Computed values

m-HfO2, Ta_{i} defect, charge 0, spin 1/2, about C1 symmetry, nucleus: Hf with 7 O at 2.04 to 2.26 Å, 3.78 Å from the atom with the most spin; DD-PBE0 on HSE06 geometries (remark: hardly checked against measurements for such a metal; the orbital term is left out, and may be large; the isotropic part lacks core polarization); isotropic ¹⁷⁷Hf hyperfine coupling a: 9.61 MHz; axial ¹⁷⁷Hf hyperfine coupling b (A∥ = a + 2b): 0.34 MHz